| Compound | Space group | System | Theory | Remark | Result |
|---|---|---|---|---|---|
| K2SnSe3 | P-1 | - | r²SCAN+rVV10 | - | Se rms displacement from equilibrium along a, ⟨u_a²⟩^(1/2), at 298 K 0.165 Å; RMS atomic displacement (Se, b axis, 298 K) 0.164 Å; r.m.s. amplitude of thermal vibration of Se along the c-axis at T = 298 K 0.164 Å |
| SnS | P-1 | holes | r²SCAN + SOC | The undoped crystal's own electrons and holes change the coefficient by 10 μV/K or more up to 10¹⁸ per cm³ at 900 K, and the second set's often at heavier doping and lower temperature too. Those values hang on the gap, and on giving electrons and holes the same relaxation time. r2SCAN usually makes a gap too narrow. HSE06 gives these bands a gap of 0.99 eV | thermoelectric power (TEP) at 300 K with doping of 1e+18 per cubic centimetre 424 uV/K; thermoelectric power (TEP) at 300 K with doping of 1e+19 per cubic centimetre 236 uV/K; thermoelectric power (TEP) at 300 K with doping of 1e+20 per cubic centimetre 100 uV/K; thermoelectric power (TEP) at 300 K with doping of 1e+21 per cubic centimetre 24 uV/K |
| Bi2Te3 | Fmm2 | - | r²SCAN+rVV10 | - | Δa/a (%) per 1% ΔV/V 0.14; percentage b-axis strain at 1% volumetric strain 0.55; Δc/c (%) per 1% ΔV/V 0.31 |
| Zr3AlC2 MAX phase | P6_3/mmc | conduction electrons | r²SCAN + SOC | The undoped crystal's own electrons and holes change the coefficient by 10 μV/K or more up to 10²¹ per cm³ at 300 K, up to 10²¹ at 600 K and up to 10²¹ at 900 K, and the second set's often at heavier doping and lower temperature too. Those values, of which some even have their sign reversed, hang on the overlap, and on giving electrons and holes the same relaxation time. r2SCAN can close a real gap. HSE06 gives these bands no gap | thermoelectric power (TEP) at 900 K with doping of 1e+18 per cubic centimetre 14 uV/K; thermoelectric power (TEP) at 900 K with doping of 1e+19 per cubic centimetre 14 uV/K; thermoelectric power (TEP) at 900 K with doping of 1e+20 per cubic centimetre 14 uV/K; thermoelectric power (TEP) at 900 K with doping of 1e+21 per cubic centimetre 11 uV/K |
| SrCaZnP2 | Cmc2_1 | conduction electrons | r²SCAN + SOC | The undoped crystal's own electrons and holes change the coefficient by 10 μV/K or more up to 10¹⁸ per cm³ at 600 K and up to 10¹⁹ at 900 K, and the second set's often at heavier doping and lower temperature too. Those values hang on the gap, and on giving electrons and holes the same relaxation time. r2SCAN usually makes a gap too narrow. HSE06 gives these bands a gap of 0.99 eV | thermoelectric power (TEP) at 900 K with doping of 1e+18 per cubic centimetre -93 uV/K; thermoelectric power (TEP) at 900 K with doping of 1e+19 per cubic centimetre -357 uV/K; thermoelectric power (TEP) at 900 K with doping of 1e+20 per cubic centimetre -209 uV/K; thermoelectric power (TEP) at 900 K with doping of 1e+21 per cubic centimetre -54 uV/K |
| beta-SiB3 | - | - | r²SCAN | - | single-axis rms displacement u_rms (Si, 0 K) 0.046 Å; single-axis rms displacement u_rms (B, 0 K) 0.051 Å |
| YSiF7 | P2_1 | - | r²SCAN | signs depend on the cell's orientation | e14 coefficient 0.06 C/m2; e16 coefficient -0.19 C/m2; e21 coefficient -0.29 C/m2; e22 coefficient -0.61 C/m2; e23 coefficient -0.15 C/m2; e25 coefficient -0.05 C/m2 |
| ScNbSi2O8 | I-4m2 | - | r²SCAN | - | electron Fröhlich parameter α_e 3.90; polaron binding energy E_pol (electron) 349 meV; valence-band Fröhlich constant 3.53; hole polaron stabilization energy 314 meV; average LO phonon energy 85 meV |
| Ag9GaS6 | P1 | - | r²SCAN + SOC | The undoped crystal's own electrons and holes change the coefficient by 10 μV/K or more up to 10¹⁹ per cm³ at 600 K and up to 10²⁰ at 900 K, and the second set's often at heavier doping and lower temperature too. Those values, of which some even have their sign reversed, hang on the gap, and on giving electrons and holes the same relaxation time. r2SCAN usually makes a gap too narrow. HSE06 gives these bands a gap of 0.89 eV | thermoelectric power of the undoped crystal along its lowest-resistivity direction at 300 K -483 uV/K; thermoelectric power of the undoped crystal along its lowest-resistivity direction at 600 K -265 uV/K; thermoelectric power of the undoped crystal along its lowest-resistivity direction at 900 K -195 uV/K; undoped Seebeck coefficient along the second-best conducting direction at 300 K -497 uV/K; undoped Seebeck coefficient along the second-best conducting direction at 600 K -255 uV/K; undoped Seebeck coefficient along the second-best conducting direction at 900 K -183 uV/K |
| HfV2O7 | Pa-3 | - | r²SCAN | without LO-TO splitting | highest-frequency Γ mode without LO–TO splitting 1055 cm^-1 |
| Mg7FeSi4O16 | P-1 | T = 300 K | r²SCAN+U | - | median group velocity of heat-carrying phonons along the direction of lowest thermal conductivity 3.0 km/s; median phonon scattering time for heat-carrying modes in the direction of poorest heat conduction 7.8 ps |
| Na2MnSiO4 | Pc | - | r²SCAN+U | - | gravimetric heat capacity at constant volume (298 K) 0.770 J/(g K) |
| wurtzite ZnTe | P63mc | - | r²SCAN+rVV10 and r²SCAN | - | single-crystal elastic constant C11 87.4 GPa; single-crystal elastic constant C12 38.8 GPa; single-crystal elastic constant C13 27.8 GPa; single-crystal elastic constant C33 106 GPa; single-crystal elastic constant C44 20.2 GPa |
| SbPS | P1 | - | r²SCAN+rVV10 and r²SCAN | signs depend on the cell's orientation | piezoelectric charge coefficient d11 -21.2 pC/N; piezoelectric charge coefficient d12 2.3 pC/N; piezoelectric charge coefficient d13 6.1 pC/N; piezoelectric charge coefficient d14 0.9 pC/N; piezoelectric charge coefficient d15 3.1 pC/N; piezoelectric charge coefficient d16 -9.5 pC/N |
| Lu(OH)2Cl | Pnma | - | r²SCAN+rVV10 | - | Lu rms displacement from equilibrium along a, ⟨u_a²⟩^(1/2), at 298 K 0.090 Å; RMS atomic displacement (Lu, b axis, 298 K) 0.064 Å; r.m.s. amplitude of thermal vibration of Lu along the c-axis at T = 298 K 0.072 Å; O rms displacement from equilibrium along a, ⟨u_a²⟩^(1/2), at 298 K 0.088 Å; RMS atomic displacement (O, b axis, 298 K) 0.086 Å; r.m.s. amplitude of thermal vibration of O along the c-axis at T = 298 K 0.082 Å |
| MgHg2CdTe4 | I-42m | - | r²SCAN and r²SCAN+rVV10 | - | low-frequency dielectric constant 14.7 |